Simulation summary

r2SCAN run on Cu2ZnSnSe3S in Cm, no. 8, temp. 300 K finished: median phonon mean free path for heat conduction = 270 nm, median v_g of heat-carrying phonons = 2.3 km s⁻¹, median relaxation time τ of the heat carriers = 100 ps
r2SCAN run on Li10B14O25Cl2 in F23, no. 196 (remark: signs depend on the cell's orientation) finished: nonlinear optical coefficient d14 = -0.09 pm/V
r2SCAN with spin–orbit coupling run on YScWO6 in P-31c, holes finished: S at carrier concentration 1e+18 cm⁻³ and T = 300 K = 796 uV/K, S at carrier concentration 1e+19 cm⁻³ and T = 300 K = 597 uV/K, S at carrier concentration 1e+20 cm⁻³ and T = 300 K = 399 uV/K, S at carrier concentration 1e+21 cm⁻³ and T = 300 K = 206 uV/K
r2SCAN+rVV10 run on FeS in Cmme, at 300 K finished: force from third-order IFCs as % of that from second-order IFCs at classical thermal displacements = 20, % of heat-carrying phonon scattering from 4ph processes = 21, coherence contribution to lattice thermal conductivity in percent = 0.00
r2SCAN run on Ni3Cu in P4/mmm finished: rms displacement of Ni along c at 298 K = 0.066 Å, root mean square atomic displacement (Ni, ⊥ c, 298 K) = 0.066 Å, rms displacement of Cu along c at 298 K = 0.069 Å, root mean square atomic displacement (Cu, ⊥ c, 298 K) = 0.069 Å
r2SCAN with spin–orbit coupling run on Sn3Se2S2 in C2/m, no. 12 (remark: The undoped crystal's own electrons and holes change the coefficient by 10 μV/K or more up to 10¹⁸ per cm³ at 600 K and up to 10¹⁹ at 900 K, and the second set's often at heavier doping and lower temperature too. Those values, of which some even have their sign reversed, hang on the gap, and on giving electrons and holes the same relaxation time. r2SCAN usually makes a gap too narrow. HSE06 gives these bands a gap of 0.94 eV) finished: undoped conductivity-to-relaxation-time ratio in the third most conductive principal direction at 300 K = 1e-05 ×10¹⁸ per Ω m s, undoped conductivity-to-relaxation-time ratio in the third most conductive principal direction at 600 K = 0.0095 ×10¹⁸ per Ω m s, undoped conductivity-to-relaxation-time ratio in the third most conductive principal direction at 900 K = 0.11 ×10¹⁸ per Ω m s
r2SCAN+rVV10 and r2SCAN run on BaSrZnP2 in Cmc21 (remark: signs depend on the cell's orientation) finished: piezoelectric constant e15 = 0.14 C m⁻², piezoelectric constant e24 = 0.47 C m⁻², piezoelectric constant e31 = 0.11 C m⁻², piezoelectric constant e32 = 0.81 C m⁻², piezoelectric constant e33 = -1.37 C m⁻²
r2SCAN run on MgHfN2 in Pnma, at 600 K finished: median phonon mean free path for heat conduction = 77 nm, median v_g of heat-carrying phonons = 3.1 km s⁻¹, median relaxation time τ of the heat carriers = 20 ps